First-principles data

According to transition-state theory on RPBE//r2SCAN+rVV10, the reaction Ge2H6(g) + H* → GeH3* + GeH4(g) (exchange with a surface group; the molecule's Ge atom gives one of its own H atoms to the leaving group, and takes the surface's) at a surface Ge atom on hydrogen-passivated germanium (111) surface (1.25 nm² surface cell) (remark: not checked against measurements) has a log10 of the number of barrier crossings per second per free site from the gas at 1 Torr, 300 °C of -11.1, a log10 of the number of barrier crossings per second per free site from the gas at 1 Torr, 400 °C of -8.9 and a log10 of the number of barrier crossings per second per free site from the gas at 1 Torr, 500 °C of -7.3.

According to transition-state theory on HSE06-D3(BJ)//r2SCAN+rVV10 with a ωB97M-V cluster correction, the reaction Y-O-H* + GaMe3 → Y-O-GaMe2* + CH4 (next cycle's ligand exchange; following O-H* + YCp3 → O-Y(C5H5)2* + CpH and then O-Y(C5H5)2* + H2O → O-Y(C5H5)(OH)* + CpH and then O-Y(C5H5)(OH)* + H2O → O-Y(OH)2* + CpH; the grafted Y is bonded to three O and one OH of the surface) on SiO2(101) (α-cristobalite, 4.9 single silanols/nm²) (1.63 nm² supercell) (remark: r2SCAN+rVV10 missed its lab check on barriers; a surface group had already gained or lost an atom, unlike in the equation; the starting fragment isn't quite the equation's) has a log10 of the number of barrier crossings per second per free site from the gas at 1 Torr and 300 °C of -0.8, a log10 of the number of barrier crossings per second per free site from the gas at 1 Torr and 400 °C of -0.6, a lg(k/s⁻¹) for passage over the barrier from the adsorbed state at 100 °C of -6.8, a lg(k/s⁻¹) for passage over the barrier from the adsorbed state at 200 °C of -2.5, a lg(k/s⁻¹) for passage over the barrier from the adsorbed state at 300 °C of 0.3 and a lg(k/s⁻¹) for passage over the barrier from the adsorbed state at 400 °C of 2.2.

At the transition-state theory on HSE06-D3(BJ)//r2SCAN+rVV10 with a CCSD(T) cluster correction level, the etch step (*N)3Si(NH2) + HCl(g) → (*N)3SiCl + NH3(g) (HCl replacing NH2) on β-Si3N4(10-10) with 4.5 NH2 and 4.5 NH per nm² (1.32 nm² cell) (remark: r2SCAN+rVV10 missed its lab check on barriers; a higher saddle may lie on the way; a lower path may exist; the saddle covers only a later part of the step) shows a decadic logarithm of the barrier-crossing frequency per vacant site in s⁻¹ from the gas at 1 Torr and 600 °C of 0.8.

At the transition-state theory on RPBE//r2SCAN+rVV10 level, the reaction O-InMe2* + N2O → O-InMe(OMe)* + N2 (oxidant's insertion; following O-H* + InMe3 → O-InMe2* + CH4; the grafted In is bonded to one O and one OH of the surface) on hydroxylated bixbyite In2O3(111), with 3.4 bridging OH per nm² (1.78 nm² cell) (remark: not checked against measurements) shows a log10 of the number of barrier crossings per second per free site from the gas at 1 Torr and 100 °C of -24.3, a log10 of the number of barrier crossings per second per free site from the gas at 1 Torr and 200 °C of -18.5, a log10 of the number of barrier crossings per second per free site from the gas at 1 Torr and 300 °C of -14.6 and a log10 of the number of barrier crossings per second per free site from the gas at 1 Torr and 400 °C of -11.9.

According to transition-state theory on HSE06-D3(BJ)//r2SCAN+rVV10, the ligand transfer F* + HI → I* + HF, which hands I to a top Hf atom (originally bonded to 6 F) on HfF4 (100) surface (1.52 nm² surface cell) (remark: r2SCAN+rVV10 missed its lab check on barriers; a lower path may exist; the products lie above the transition state) has a common logarithm of the reaction frequency per free site in s⁻¹ at 150 °C, gas supplied at 1 Torr of 0.7, a common logarithm of the reaction frequency per free site in s⁻¹ at 250 °C, gas supplied at 1 Torr of 1.0, a common logarithm of the reaction frequency per free site in s⁻¹ at 350 °C, gas supplied at 1 Torr of 1.2, a lg(k/s⁻¹) at 150 °C, reactant already adsorbed of 4.4, a lg(k/s⁻¹) at 250 °C, reactant already adsorbed of 5.9 and a lg(k/s⁻¹) at 350 °C, reactant already adsorbed of 6.9.

According to transition-state theory on ωB97M-V//r2SCAN+rVV10, the ligand transfer F* + HI → I* + HF, which hands I to a top Al atom (originally bonded to 2 O and 2 F) on amorphous Al2O3 with 7.2 F per nm² (1.11 nm² cell) (remark: r2SCAN+rVV10 missed its lab check on barriers; a lower path may exist; one patch of a glass that a learned potential made; the barrier may be largely the molecule's release from another site; the surface is metastable, as it has a lower form) has a common logarithm of the reaction frequency per free site in s⁻¹ at 150 °C, gas supplied at 1 Torr of -3.2, a common logarithm of the reaction frequency per free site in s⁻¹ at 250 °C, gas supplied at 1 Torr of -2.2, a common logarithm of the reaction frequency per free site in s⁻¹ at 350 °C, gas supplied at 1 Torr of -1.4, a lg(k/s⁻¹) at 150 °C, reactant already adsorbed of 0.7, a lg(k/s⁻¹) at 250 °C, reactant already adsorbed of 2.9 and a lg(k/s⁻¹) at 350 °C, reactant already adsorbed of 4.4.

According to transition-state theory on rev-vdW-DF2//r2SCAN+rVV10, the reaction Bi(CH3)3(g) → Bi(CH3)2* + CH3* (dissociative adsorption; Bi(CH3)2 goes to the As atom and CH3 to the In atom) at two bonded surface atoms (bare In and bare As) on clean InAs(110) surface (1.57 nm² surface cell) (remark: r2SCAN+rVV10 missed its lab check on barriers; a higher saddle may lie on the way; a lower path may exist) has a log10 of the number of barrier crossings per second per free site from the gas at 1 Torr, 400 °C of -5.0, a log10 of the number of barrier crossings per second per free site from the gas at 1 Torr, 550 °C of -4.0, a log10 of the number of barrier crossings per second per free site from the gas at 1 Torr, 700 °C of -3.2, a common logarithm of the rate constant in s⁻¹ for the adsorbed reactant to cross the barrier at 400 °C of 2.6, a common logarithm of the rate constant in s⁻¹ for the adsorbed reactant to cross the barrier at 550 °C of 4.3 and a common logarithm of the rate constant in s⁻¹ for the adsorbed reactant to cross the barrier at 700 °C of 5.6.

At the transition-state theory on RPBE//r2SCAN+rVV10 level, the reaction SbH3(g) → SbH2* + H* (dissociative adsorption; SbH2 goes to the Ga atom and H to the P atom) at two bonded surface atoms (bare Ga and bare P) on clean GaP(110) surface (1.25 nm² supercell) (remark: r2SCAN+rVV10 missed its lab check on barriers) shows a log10 of the number of barrier crossings per second per free site from the gas at 1 Torr and 400 °C of -4.3, a log10 of the number of barrier crossings per second per free site from the gas at 1 Torr and 550 °C of -3.0 and a log10 of the number of barrier crossings per second per free site from the gas at 1 Torr and 700 °C of -2.0.

At the transition-state theory on HSE06-D3(BJ)//r2SCAN+rVV10 level, the reaction N-H* + SiCl4 → N-SiCl3* + HCl (first ligand exchange) on NH2/H-terminated AlN(10-10), with one NH2 per surface Al and one H per surface N (0.93 nm² surface cell) (remark: r2SCAN+rVV10 missed its lab check on barriers; the products lie above the transition state; the saddle may be that of another motion) shows a log10 of the number of barrier crossings per second per free site from the gas at 1 Torr, 400 °C of 4.3, a common logarithm of the rate constant in s⁻¹ for the adsorbed reactant to cross the barrier at 100 °C of 5.8, a common logarithm of the rate constant in s⁻¹ for the adsorbed reactant to cross the barrier at 200 °C of 7.2, a common logarithm of the rate constant in s⁻¹ for the adsorbed reactant to cross the barrier at 300 °C of 8.2 and a common logarithm of the rate constant in s⁻¹ for the adsorbed reactant to cross the barrier at 400 °C of 8.8.

At the transition-state theory on rev-vdW-DF2//r2SCAN+rVV10 level, the reaction GaCl(g) + H* → GaHCl* (insertion in a surface bond) at a surface N atom on InN(000-1):H (75% H coverage of the top-layer atoms, lateral cell area 1.30 nm²) (remark: not checked against measurements) shows a log10 of the number of barrier crossings per second per free site from the gas at 1 Torr, 550 °C of 0.4, a log10 of the number of barrier crossings per second per free site from the gas at 1 Torr, 700 °C of 0.8, a common logarithm of the rate constant in s⁻¹ for the adsorbed reactant to cross the barrier at 400 °C of -0.1, a common logarithm of the rate constant in s⁻¹ for the adsorbed reactant to cross the barrier at 550 °C of 2.3 and a common logarithm of the rate constant in s⁻¹ for the adsorbed reactant to cross the barrier at 700 °C of 3.9.

According to transition-state theory on r2SCAN+rVV10, the etch step CF3I(g) → CF3 (on 1 O and 1 Ti) + I (on 1 Ti) (CF3I breaking its C-I bond) on clean (101) face of anatase-phase TiO2 (1.16 nm² surface cell) (remark: not checked against measurements) has a decadic logarithm of the barrier-crossing frequency per vacant site in s⁻¹ from the gas at 1 Torr and 25 °C of -26.1, a decadic logarithm of the barrier-crossing frequency per vacant site in s⁻¹ from the gas at 1 Torr and 250 °C of -14.2, a decadic logarithm of the barrier-crossing frequency per vacant site in s⁻¹ from the gas at 1 Torr and 600 °C of -7.7, a log10 of the rate constant in s⁻¹ for passage from the adsorbed state through the TS at 25 °C of -22.9, a log10 of the rate constant in s⁻¹ for passage from the adsorbed state through the TS at 250 °C of -7.4 and a log10 of the rate constant in s⁻¹ for passage from the adsorbed state through the TS at 600 °C of 0.8.

At the transition-state theory on rev-vdW-DF2//r2SCAN+rVV10 level, the reaction H2(g) + Cl* → H* + HCl(g) (exchange with a surface group; the molecule's H atom bonds to the surface group's Cl atom, and the rest of the molecule stays on the surface) at a surface In atom on otherwise bare InP(001)-(2×4) with surface heterodimers (neighbouring P atom carrying H, lateral cell area 2.77 nm²) (remark: not checked against measurements) shows a log10 of the number of barrier crossings per second per free site from the gas at 1 Torr, 400 °C of -5.8, a log10 of the number of barrier crossings per second per free site from the gas at 1 Torr, 550 °C of -4.0 and a log10 of the number of barrier crossings per second per free site from the gas at 1 Torr, 700 °C of -2.7.

At the transition-state theory on r2SCAN+rVV10 level, the etch step (*N)(*O)2SiF + H2O(g) → (*N)(*O)SiF(OH) + *OH (H2O breaking the Si-O back bond) on amorphous Si2N2O surface with 1.7 NH2/nm², 3.4 OH/nm² and 3.4 NH/nm² (Si centre, starting bond lengths Si–F 1.59 Å, Si–O 1.62 Å, Si–O 1.62 Å, Si–N 1.70 Å, 1.62 Å bond cleaved, surface area per cell 1.18 nm²) (remark: this method missed its lab check on barriers; its edge-sharing tetrahedra may be unusually reactive; one patch of a glass that a learned potential made; one site of one small amorphous model; the surface is metastable, as it has a lower form) shows a decadic logarithm of the barrier-crossing frequency per vacant site in s⁻¹ from the gas at 1 Torr and 250 °C of -4.6, a decadic logarithm of the barrier-crossing frequency per vacant site in s⁻¹ from the gas at 1 Torr and 600 °C of -1.8, a log10 of the rate constant in s⁻¹ for passage from the adsorbed state through the TS at 25 °C of -11.8, a log10 of the rate constant in s⁻¹ for passage from the adsorbed state through the TS at 250 °C of -1.3 and a log10 of the rate constant in s⁻¹ for passage from the adsorbed state through the TS at 600 °C of 4.3.

According to transition-state theory on HSE06-D3(BJ)//r2SCAN+rVV10, the reaction SiF4(g) → SiF3* + F* (dissociative adsorption) at two neighbouring top atoms (bare C and bare C) on 4H-SiC (000-1) surface with the remaining sites H-covered (0.98 nm² surface cell) (remark: r2SCAN+rVV10 missed its lab check on barriers; a barrierless path may exist; a lower path may exist; its electronic state is in doubt) has a log10 of the number of barrier crossings per second per free site from the gas at 1 Torr, 1100 °C of 1.0, a log10 of the number of barrier crossings per second per free site from the gas at 1 Torr, 1350 °C of 1.4 and a log10 of the number of barrier crossings per second per free site from the gas at 1 Torr, 1600 °C of 1.6.

According to transition-state theory on HSE06-D3(BJ)//r2SCAN+rVV10, the ligand transfer F* + GeCl4 → Cl* + GeFCl3, which hands Cl to a top Ga atom (originally bonded to 5 F) on fivefold site of GaF3(01-12) (2.01 nm² surface cell) (remark: r2SCAN+rVV10 missed its lab check on barriers; the products lie above the transition state; this method's largest rise lies between other states) has a common logarithm of the reaction frequency per free site in s⁻¹ at 150 °C, gas supplied at 1 Torr of 4.5, a common logarithm of the reaction frequency per free site in s⁻¹ at 250 °C, gas supplied at 1 Torr of 3.7, a common logarithm of the reaction frequency per free site in s⁻¹ at 350 °C, gas supplied at 1 Torr of 3.2, a lg(k/s⁻¹) at 150 °C, reactant already adsorbed of 8.9, a lg(k/s⁻¹) at 250 °C, reactant already adsorbed of 9.5 and a lg(k/s⁻¹) at 350 °C, reactant already adsorbed of 9.8.

At the transition-state theory on HSE06-D3(BJ)//r2SCAN+rVV10 level, the ligand transfer O* + SO2Cl2 → O-SO2Cl* + Cl*, which hands Cl to a top W atom (originally bonded to 5 O) on bare monoclinic WO3(001) (1.08 nm² cell) (remark: not checked against measurements) shows a common logarithm of the reaction frequency per free site in s⁻¹ at 150 °C, gas supplied at 1 Torr of -18.6, a common logarithm of the reaction frequency per free site in s⁻¹ at 250 °C, gas supplied at 1 Torr of -15.0, a common logarithm of the reaction frequency per free site in s⁻¹ at 350 °C, gas supplied at 1 Torr of -12.5, a lg(k/s⁻¹) at 150 °C, reactant already adsorbed of -15.9, a lg(k/s⁻¹) at 250 °C, reactant already adsorbed of -10.5 and a lg(k/s⁻¹) at 350 °C, reactant already adsorbed of -6.8.